Calculated properties

According to r²SCAN, a Si dangling bond (backed by two Si and one O) near the interface of HfO2/SiO2 on Si(001) (0.6 Å into the Si from interface 1, the upper (001) face of Si against SiO2, total charge 0, reaction: Si• + H2S → Si-SH + H) (remark: one path at one site in one model; the released atom ends up bonded, not free; more than one step, with one saddle converged; not checked against measurements) has a relative energy of the transition state (zero: separated neutral dangling bond and H₂S gas molecule) of 1.00 eV.